First-principles data

Formula, Symmetry, System, Theory, Remark, Result
BaCrS2, "P4/nmm, tetragonal", -, DFT-r2SCAN, -, density of states within about 0.2 eV of the Fermi level 0.118 states/eV per atom; spin polarisation near the Fermi level 100 %; largest spin moment on one atom 3.307 μB
CoCu2, "P-3m1, trigonal", under biaxial strain of +1.5% in the (0001) plane, DFT (LDA), -, density of states within about 0.2 eV of the Fermi level 0.844 states/eV per atom; mean Fermi velocity 3.653 10⁵ m/s; spin polarisation near the Fermi level -56.04 %; largest spin moment on one atom 1.451 μB; magnetocrystalline anisotropy (positive for an easy axis) 0.018 meV/atom; magnetocrystalline anisotropy per volume (positive for an easy axis) 0.251 MJ/m³
C16 Al2Cu, -, "ε_[100] = -2.25%, uniaxial", OFR2, -, density of states within about 0.2 eV of the Fermi level 0.336 states/eV per atom
Ca2MgZnN, "P4/mmm, tetragonal", -, AM05, -, density of states within about 0.2 eV of the Fermi level 0.584 states/eV per atom
Hf2ZrTiN4, C2/m, +1% uniaxial strain along [100], DFT-PBEsol, -, "density of states within about 0.2 eV of the Fermi level 0.355 states/eV per atom; energy relative to the unstrained cell 1.090 meV/atom; uniaxial stress, positive in tension 3.548 GPa"
MgHf2N, "R-3m, rhombohedral", relaxed from C2/m, DFT-r2SCAN, -, density of states within about 0.2 eV of the Fermi level 0.508 states/eV per atom; mean Fermi velocity 3.913 10⁵ m/s; energy relative to the R-3m structure 0.00 meV/atom
HfFe5, F-43m, +2% biaxial strain in the (001) plane, DFT-PBEsol, -, density of states within about 0.2 eV of the Fermi level 0.837 states/eV per atom; spin polarisation near the Fermi level -20.77 %; largest spin moment on one atom 2.801 μB; magnetocrystalline anisotropy (positive for an easy axis) -0.030 meV/atom; magnetocrystalline anisotropy per volume (positive for an easy axis) -0.378 MJ/m³; orbital moment of the most magnetic element 0.051 μB
ZrPdGe, "P-6m2, hexagonal", -, DFT-r2SCAN, -, density of states within about 0.2 eV of the Fermi level 0.404 states/eV per atom; mean Fermi velocity 4.919 10⁵ m/s; shear modulus (Hill average) 66.21 GPa; Young's modulus (Hill average) 173.5 GPa; energy relative to the Pnma structure 114.5 meV/atom; Poisson's ratio (Hill average) 0.310
Ir3Co4Ru, "Cm, monoclinic", -, DFT-HSE06, -, density of states within about 0.2 eV of the Fermi level 0.489 states/eV per atom; spin polarisation near the Fermi level 12.76 %; largest spin moment on one atom 2.215 μB
TiZnAl, "P6_3/mmc, hexagonal", "ε_[1-100] = +1%, uniaxial", DFT-HSE06, doubtful, density of states within about 0.2 eV of the Fermi level 0.204 states/eV per atom
Nb6CuAsP, "P-6, hexagonal", -, vdW-DF-cx, -, density of states within about 0.2 eV of the Fermi level 0.899 states/eV per atom
In2GaP2As, "Immm, orthorhombic", at 10 GPa, DFT-HSE06, -, density of states within about 0.2 eV of the Fermi level 0.389 states/eV per atom
SrNbPSe2, P4/mmm, -, DFT (LDA), doubtful, density of states within about 0.2 eV of the Fermi level 0.402 states/eV per atom
RuCu3Al6, "P3m1, trigonal", -, DFT (LDA), -, density of states within about 0.2 eV of the Fermi level 0.205 states/eV per atom
Y3NiZn2Al3, P-62m, +2% uniaxial strain along [0001], DFT-PBEsol, -, "density of states within about 0.2 eV of the Fermi level 0.731 states/eV per atom; uniaxial stress, positive in tension 0.492 GPa"
NiCu2Sn4, "C2/m, monoclinic", -, DFT-r2SCAN, -, density of states within about 0.2 eV of the Fermi level 0.322 states/eV per atom; shear modulus (Hill average) 41.80 GPa; Young's modulus (Hill average) 108.6 GPa; Poisson's ratio (Hill average) 0.299; longitudinal speed of sound in a polycrystal 4.195 km/s; transverse speed of sound in a polycrystal 2.247 km/s